| formula | space group | method | result |
|---|---|---|---|
| La2AgAlTe5 | Cmc21 | r2SCAN+rVV10 | mean phonon frequency (Ag) 58 cm-1; mean phonon frequency (La) 94 cm-1; mean phonon frequency (Al) 269 cm-1; mean phonon frequency (Te) 98 cm-1 |
| La2O2S | P63/mmc | r²SCAN | mean phonon frequency (La) 137 cm-1; mean phonon frequency (O) 346 cm-1; mean phonon frequency (S) 205 cm-1 |
| Ca2YW2O8(AsO4) | I41/a | r²SCAN | mean phonon frequency (Ca) 206 cm-1; mean phonon frequency (Y) 191 cm-1; mean phonon frequency (W) 195 cm-1; mean phonon frequency (As) 327 cm-1; mean phonon frequency (O) 471 cm-1 |
| Na2SrV4O12 | No. 125 | r²SCAN | mean phonon frequency (Na) 160 cm-1; mean phonon frequency (Sr) 138 cm-1; mean phonon frequency (V) 403 cm-1; mean phonon frequency (O) 430 cm-1 |
| half-Heusler HoAuSn | - | r²SCAN | mean phonon frequency 111 cm-1; Debye temperature of the mean phonon frequency 212 K; widest phonon gap 0 cm-1; zero point energy 20.6 meV/atom; isochoric specific heat at 298 K 0.152 J/(g K) |
| magnesium nitride | No. 206 | r²SCAN | mean phonon frequency (Mg) 334 cm-1; mean phonon frequency (N) 482 cm-1 |
| EuAl2Cl8 | No. 13 | r2SCAN+rVV10 | mean phonon frequency (Eu) 78 cm-1; mean phonon frequency (Al) 366 cm-1; mean phonon frequency (Cl) 173 cm-1 |
| BaMgSn | Pnma | r²SCAN | mean phonon frequency 118 cm-1; Debye temperature of the mean phonon frequency 226 K; widest phonon gap 46 cm-1; zero point energy 21.9 meV/atom; isochoric specific heat at 298 K 0.258 J/(g K) |
| ZrW2O8 | C2/m | r2SCAN+rVV10 | mean phonon frequency (Zr) 216 cm-1; mean phonon frequency (W) 202 cm-1; mean phonon frequency (O) 456 cm-1 |
| ZnFeF4 | Cmmm | r2SCAN+U | mean phonon frequency (Zn) 187 cm-1; mean phonon frequency (Fe) 220 cm-1; mean phonon frequency (F) 283 cm-1 |
| cesium hexafluoroaurate | No. 148 | r²SCAN | mean phonon frequency (Cs) 58 cm-1; mean phonon frequency (Au) 189 cm-1; mean phonon frequency (F) 310 cm-1 |
| strontium chlorovanadate | No. 176 | r²SCAN | mean phonon frequency (Sr) 128 cm-1; mean phonon frequency (V) 427 cm-1; mean phonon frequency (O) 416 cm-1; mean phonon frequency (Cl) 145 cm-1 |